{"formula": "a-SiO2 (4.1 OH/nm²)", "case": "reaction O-H* + RuO4 → O-RuO3(OH)* at a full inhibitor layer of (dimethylamino)dimethyl(octyl)silane (bound by SiMe2(nOct)(NMe2) + H* → SiC10H23* + C2H7N; 2.8 per nm²), less one molecule per cell,, 1.45 nm² supercell, gas pressure 10 Pa", "xc": "transition-state theory on r2SCAN+rVV10", "remark": "not checked against measurements; an unconfirmed saddle; one patch of a glass that a learned potential made; the product can fall back, so it assumes a further step that takes 1 s; the reference layer relaxed to a lower form; the slab has a lower form; with estimated vibrations", "log10 of the net rate per site in s⁻¹, ignoring competing reactions (150 °C)": -22.2, "log10 of the net rate per site in s⁻¹, ignoring competing reactions (250 °C)": -20.3, "log10 of the net rate per site in s⁻¹, ignoring competing reactions (350 °C)": -19.0}
{"formula": "amorphous HfO2 with 6.7 OH per nm²", "case": "reaction O-H* + MoCl5 → O-MoCl4* + HCl at a full inhibitor layer of trimethoxy(propyl)silane (bound by Si(nPr)(OMe)3 + H* → SiC5H13O2* + CH4O; 2.5 per nm²), 1.19 nm² cell, gas at 10 Pa", "xc": "transition-state theory on optB88-vdW//r2SCAN+rVV10", "remark": "not checked against measurements; from a constrained structure, not a true saddle; one patch of a glass that a learned potential made; other bonds change too; the true top may be higher; with estimated vibrations", "log10 of the net rate per site in s⁻¹, ignoring competing reactions (250 °C)": -12.9, "log10 of the net rate per site in s⁻¹, ignoring competing reactions (400 °C)": -10.5, "log10 of the net rate per site in s⁻¹, ignoring competing reactions (550 °C)": -8.9}
{"formula": "clean (110) facet of W", "case": "reaction Ta(NtBu)(NMe2)3 → Ta(NtBu)(NMe2)2* + NMe2* (Ta(NtBu)(NMe2)3 = (tert-butylimido)tris(dimethylamido)tantalum) at a full inhibitor layer of butanethiol (bound by BuSH → C4H9S* + ½ H2; 6.1 per nm²), 1.48 nm² supercell, gas pressure 10 Pa", "xc": "transition-state theory on optB88-vdW//r2SCAN+rVV10", "remark": "not checked against measurements; from a constrained structure, not a true saddle; the final products' energy is unknown; with estimated vibrations", "log10 of the net rate per site in s⁻¹, ignoring competing reactions (150 °C)": -103.4, "log10 of the net rate per site in s⁻¹, ignoring competing reactions (250 °C)": -85.0, "log10 of the net rate per site in s⁻¹, ignoring competing reactions (350 °C)": -72.4}
{"formula": "clean (111) facet of Cu", "case": "reaction [C4H9S]* + CoCp(CO)2 → [C4H9S]Co(C5H5)(CO)* + CO (CoCp(CO)2 = dicarbonyl(cyclopentadienyl)cobalt) at a full inhibitor layer of butanethiol (bound by BuSH → C4H9S* + ½ H2; 6.1 per nm²), less one molecule per cell,, 1.48 nm² supercell, gas pressure 10 Pa", "xc": "transition-state theory on rev-vdW-DF2//r2SCAN+rVV10", "remark": "not checked against measurements; the top may be a constrained point on the way into the layer; with estimated vibrations", "log10 of the net rate per site in s⁻¹, ignoring competing reactions (150 °C)": -22.8, "log10 of the net rate per site in s⁻¹, ignoring competing reactions (250 °C)": -18.6, "log10 of the net rate per site in s⁻¹, ignoring competing reactions (350 °C)": -15.7}
{"formula": "TiN(100) (clean surface)", "case": "reaction Mo(CO)6 → Mo(CO)5* + CO* at a full inhibitor layer of ethanol (bound by EtOH → C2H5O* + ½ H2; 6.7 per nm²), 1.78 nm² supercell, gas pressure 10 Pa", "xc": "transition-state theory on rev-vdW-DF2//r2SCAN+rVV10", "remark": "not checked against measurements; from a constrained structure, not a true saddle; its electronic state is in doubt; the product can fall back, so it assumes a further step that takes 1 s; with estimated vibrations", "log10 of the net rate per site in s⁻¹, ignoring competing reactions (150 °C)": -23.9, "log10 of the net rate per site in s⁻¹, ignoring competing reactions (250 °C)": -22.3, "log10 of the net rate per site in s⁻¹, ignoring competing reactions (350 °C)": -21.2}